{"compound": "Zr4AlN2", "space_group": "P63/mmc", "method": "r2SCAN", "remark": "the magnetic order is undecided", "largest atomic moment [μB]": 0.07, "size of the spin polarisation at Fermi level [%]": 30}